Simulation summary

r²SCAN predicts that the Mg_Ga–B_Ga pair in zinc-blende GaAs (q = -1) has a net Bader charge of one arsenic atom located 4.3 Å from the centre of the defect of -0.93 e, a net Bader charge of one gallium atom located 4.4 Å from the centre of the defect of 0.66 e, an average partial charge from Bader analysis of 2 gallium atoms 4.5 Å away from the defect center of 0.67 e, an average partial charge from Bader analysis of 3 gallium atoms 5.2 Å away from the defect center of 0.66 e, an average partial charge from Bader analysis of 2 gallium atoms 5.3 Å away from the defect center of 0.66 e and a net Bader charge of one gallium atom located 5.9 Å from the centre of the defect of 0.65 e.